Simulation summary

We ran r2SCAN on an O atom (neighbours Ga at 1.88 Å (which has 4 O), Zn at 2.02 Å (4 O), Zn at 2.07 Å (4 O), In at 2.35 Å (5 O); 2.53 Å from the defect) at interstitial H (charge -1; as H on metal; nearest metals Zn at 1.6 Å, In at 1.8 Å, Ga at 2.5 Å, Zn at 3.0 Å and In at 3.2 Å) in InGaZnO4 quenched into the amorphous state at 270 K ps⁻¹ (remark: not checked against measurements; a learned potential made the glass; usually not the lowest form at this charge; without the cell's charged background, about 0.2 eV higher per unit of positive charge; with the core hole its sign may differ) and found that its initial-state O 1s core-level binding energy shift relative to the O average in the defect-free film is 0.34 eV and its defect-induced initial-state shift in the O 1s binding energy of the same atom is -0.51 eV.